ScMgCuAu (F-43m) by PBEsol -> ρ_calc 8.10 g/cm³, N(E_F) 0.55 per eV per atom